Calculated properties

According to rev-vdW-DF2, the transition state of nitrogen in-diffusion at the Co–Si-terminated CoSi(100) surface (θ_N = 10.3 nm⁻² (8 atoms/cell), least-bound adatom between its lowest on-surface minimum and its lowest subsurface minimum at depth ≤ 2.15 Å, rest of the adlayer still adsorbed) (remark: a whole plane shifted sideways, so it may depend on the slab's size; the saddle leads to a state with a displaced host atom) has a vibrational frequency of N in the fixed host (lower of two modes across the path) of 485 cm⁻¹ and a vibrational frequency of N in the fixed host (higher of two modes across the path) of 1023 cm⁻¹.

At the rev-vdW-DF2 level, interstitially dissolved nitrogen just under the stepped (211) face of rhodium (1.4 N atoms/nm², lowest-energy site 2.15–4.3 Å below the surface) shows a vibrational frequency of N in the fixed host (lowest of three modes) of 477 cm⁻¹, a vibrational frequency of N in the fixed host (middle of three modes) of 481 cm⁻¹ and a vibrational frequency of N in the fixed host (highest of three modes) of 488 cm⁻¹.

According to rev-vdW-DF2, the transition state for diffusion of N into the Si-terminated C49-TiSi2(021) surface (axes a < c < b, the most weakly bound atom of an adsorbed layer of 4.9 N atoms/nm² (4 per cell), with the others left on the surface, between its most stable site up to 2.37 Å deep and that 2.37 to 4.73 Å deep) (remark: the real surface would probably be partly covered by its own adatoms) has a vibrational frequency of N in the fixed host (lower of two modes across the path) of 480 cm⁻¹ and a vibrational frequency of N in the fixed host (higher of two modes across the path) of 623 cm⁻¹.

At the rev-vdW-DF2 level, subsurface interstitial N under the Al/Ru-terminated RuAl(110) surface (1.3 N atoms/nm², most stable site 2.15 to 4.3 Å deep) shows a vibrational frequency of N in the fixed host (lowest of three modes) of 488 cm⁻¹, a vibrational frequency of N in the fixed host (middle of three modes) of 491 cm⁻¹ and a vibrational frequency of N in the fixed host (highest of three modes) of 708 cm⁻¹.